DFT results

Formula	Symmetry	Method	V/N [Å³ per atom]
IrSi₂Y	Immm	DFT (r2SCAN)	18